Simulation summary

compound  symmetry  method  formation energy referenced to the P21/c phases of LaSe2 and LaS2 [meV per atom]
La4Se3S5  No. 1  r²SCAN  10.79